At the PBEsol level, a neutral Nb vacancy in TaNbRu6 (space group I4/mmm) (32-atom cell, from the pure elements) shows an energy of formation of 4.48 eV.

According to HSE06, Hf2Au3 (space group I4/mmm) has a calculated E_g of 0.00 eV.